[v2-sregTM] MgLaPd2Ge2 (space group P-3m1), (10-10) surface, 11.2 Å film: density of states within about 0.2 eV of the Fermi energy = 0.612 states/eV per atom